{"compound": "Cr2IrAl2B2", "space_group": "Cmmm", "method": "r2SCAN", "Ir quadrupolar coupling constant CQ (absolute value) [MHz]": 36.2, "highest-frequency Ir NQR line [MHz]": 19.4}